Calculated properties

Task: estimate the r²SCAN-D4//rev-vdW-DF2 result for Er(iPr-guan)3 in the solid state (molecular crystal, SG P-1, 2 f.u./primitive cell) (remark: the same calculation in rev-vdW-DF2 missed its lab check on differences between like compounds).
Answer: enthalpy change on sublimation at 298 K 128.2 kJ/mol